Simulation summary

Within DFT (r2SCAN), cubic BiO₈Pd₆ (Fm-3m) is found to have a compression modulus of 155 GPa.
Within r2SCAN+rVV10, monoclinic La₂Sb₄ScY (P2/m) is found to have an elastic tensor component C11 of 107 GPa, an elastic tensor component C12 of 32.5 GPa, an elastic tensor component C13 of 46.3 GPa, an elastic tensor component C22 of 108 GPa, an elastic tensor component C23 of 46.7 GPa and an elastic tensor component C33 of 93.3 GPa.